Computed values

We ran r2SCAN on RbSrSb (space group No. 129) and found that its electron effective mass m* is 0.25 m_0.
We ran r2SCAN+rVV10 on NbSbO5 (space group No. 85) and found that its electron effective mass m* is 0.56 m_0.
When AlB3P2As2 (space group No. 35) is calculated with r2SCAN-L, the electron effective mass m* is 0.48 m_0.
When La2Si2O7 (space group No. 12) is calculated with r2SCAN, the electron effective mass m* is 0.68 m_0.
When Al2InBNP3 (space group No. 8) is calculated with HSE06, the electron effective mass m* is 0.16 m_0.
We ran r2SCAN on MgLa2HfO6 (space group No. 148) and found that its electron effective mass m* is 2.56 m_0.
When defect chalcopyrite MgGa2Se4 is calculated with r2SCAN, the electron effective mass m* is 0.21 m_0.
When NaTl2GaF6 (space group No. 164) is calculated with TASK (remark: doubtful), the electron effective mass m* is 1.19 m_0.
We ran PBEsol on MgZn2Sn3O6 (space group No. 42) and found that its electron effective mass m* is 0.27 m_0.
When NaSrSb (space group No. 216) is calculated with PBEsol, the electron effective mass m* is 0.18 m_0.
When SrAg2Te2 (space group No. 164) is calculated with LDA, the electron effective mass m* is 0.09 m_0.
We ran r2SCAN on Li6PO5I (space group F-43m) and found that its electron effective mass m* is 0.52 m_0.
We ran r2SCAN on ZnThN2 (space group No. 59) and found that its electron effective mass m* is 0.26 m_0.
When InGaAlAs3 (space group No. 156) is calculated with mBJ, the electron effective mass m* is 0.10 m_0.
We ran r2SCAN+D3(BJ) on Y2HfTiN2O4 (space group C2) and found that its electron effective mass m* is 0.85 m_0.
When PbZn3Se2Te2 (space group Cm) is calculated with PBEsol, the electron effective mass m* is 0.18 m_0.
When CsTlIn2Br4 (space group P2/m) is calculated with MS2 (remark: doubtful), the electron effective mass m* is 0.41 m_0.
When LuCuO2 (space group R-3m) is calculated with r2SCAN+D3(BJ)-ATM, the electron effective mass m* is 0.68 m_0.
When AgIn2BiI6 (space group No. 146) is calculated with vdW-DF3-opt2, the electron effective mass m* is 0.43 m_0.
We ran vdW-DF-cx on Cu2ZnBr4 (space group No. 121) and found that its electron effective mass m* is 0.25 m_0.
When Mg2Zn3Se4Te (space group R3m) is calculated with r2SCAN, the electron effective mass m* is 0.15 m_0.
When GaGeO3 (space group No. 162) is calculated with MVS, the electron effective mass m* is 0.32 m_0.
We ran HSE06 on Ag2Na3H5 (space group C2/m) and found that its electron effective mass m* is 0.61 m_0.
When InS3 (space group P1) is calculated with HSE06+D3(BJ), the electron effective mass m* is 0.39 m_0.
We ran LDA on Ag2Al2S3O (space group No. 7) and found that its electron effective mass m* is 0.23 m_0.
We ran PBEsol on LiRhS2 (space group P-3m1) and found that its electron effective mass m* is 0.60 m_0.